Calculated properties

## Al₂NiCe (Cmcm), U: 5, valence: 3
r2SCAN+U, with Ce³⁺ and U = 5 eV results
band gap with the 4f electrons by r2SCAN+U: 0.00 eV